Simulation summary

- Ba3MgZn2B3O9F3 (R3): LDA+U energy relative to the composition-weighted average of BaZnBO3F and BaMgBO3F in their P-6 forms 1.337 meV atom⁻¹